Calculated properties

Within r2SCAN, neutral antisite Ge on the Sn sublattice (Ge_{Sn}) in Ge11Sn (space group R3) (48-atom cell, Sn-rich) is found to have a ΔEf of -0.20 eV.
A neutral Te vacancy (site 3 of 4) in CuGa5Te8 (space group C2) (42-atom cell, from the pure elements) was studied in optB88-vdW (remark: doubtful: it includes the strain energy of another functional's geometry), where its ΔEf equals 1.71 eV.
A neutral Cu vacancy (V_{Cu}) (9-fold site) in Cu2Te (copper(I) telluride) (space group C2/m) (24-atom cell, Te-rich) was studied in PET-MAD-S 1.6 (machine-learned potential) (remark: doubtful: it includes the strain energy of another functional's geometry), where its ΔEf equals 0.07 eV.
A neutral Al vacancy (next to 6 Al, 4 Pt and 4 Ru) in RuRhPt2Al4 (space group P4mm) (32-atom cell, from the pure elements) was studied in MACE-MPA-0 (machine-learned potential), where its ΔEf equals 2.74 eV.
Within PBEsol, a neutral P vacancy (V_{P}) (site 1 of 3) in Co12Hf2P7 (space group P-6) (42-atom cell, from the pure elements) is found to have a ΔEf of 3.29 eV.
Neutral antisite Rh on the Mg sublattice (Rh_{Mg}) in CaMg2Rh (space group Cmcm) (32-atom cell, from the pure elements) was studied in PBEsol (remark: doubtful), where its ΔEf equals 0.78 eV.
Within HSE06, a neutral H interstitial defect (H_{i}) in Cr4FeMgO8 (space group Imm2) (28-atom cell, from the pure elements) (remark: doubtful: it includes the strain energy of another functional's geometry) is found to have a ΔEf of 2.41 eV.
Within PBEsol, neutral antisite Zr on the Bi sublattice (Zr_{Bi}) in Bi2Hf3VZr3 (space group P31m) (27-atom cell, from the pure elements) is found to have a ΔEf of 2.24 eV.
Within LDA, a neutral S vacancy (V_{S}) (next to 1 Ag, 1 Sc and 2 Zr) in AgS4ScZr (space group Imma) (28-atom cell, from the pure elements) (remark: doubtful: it includes the strain energy of another functional's geometry) is found to have a ΔEf of 3.86 eV.
Within r2SCAN, a neutral Pt vacancy in a sheet of MnPt3O8 (36-atom cell, from the pure elements) (remark: not the ground state) is found to have a ΔEf of 4.33 eV.
Within PBEsol, neutral antisite In on the Y sublattice (In_{Y}) (8-fold site) in In4ScY3 (space group P4/mmm) (32-atom cell, from the pure elements) is found to have a ΔEf of 1.14 eV.
A neutral Ga vacancy in CaYIr2Ga (space group C2) (35-atom cell, from the pure elements) was studied in r2SCAN, where its ΔEf equals 2.83 eV.